| crystal | system | method | remark | estimated kinetic energy of outward center-of-mass motion of escaped CuBr for a recoil of 6.232 eV [eV] | estimated kinetic energy of outward center-of-mass motion of escaped CuBr for a recoil of 6.937 eV [eV] |
|---|---|---|---|---|---|
| initially clean Cu(111) with 6.1 Br atoms added per nm² | recoil ejection of CuBr from the surface, kick along the outward normal to the group CuBr as a whole with ligands that it shared with its neighbours, which has 9 Cu-Cu and 2 Br-Cu bonds to the surface and whose Cu lies 2.03 Å below the highest atom, 0.66 nm² cell at 0 K | r2SCAN molecular dynamics | not checked against measurements | 0.52 | 1.72 |